Crystal; Theory; Shortest Si-H distance [Å]; Longest Si-H bond length [Å]; Shortest C-F distance [Å]; Longest C-F bond length [Å]
gaseous SiH3OC(CF3)(CHC(CF3)(O)); PBE0-D3(BJ); 1.470; 1.48; 1.320; 1.34